r²SCAN predicts that Nb₃Cu₂Tl₂ [P4/nmm] has a crystallographic density Dx of 10.01 g cm⁻³, a ΔE vs. competing phases of 135 meV atom⁻¹, an E_coh per atom of 4.34 eV/atom and a total density of states (TDOS) at EF of 0.48 per eV per atom.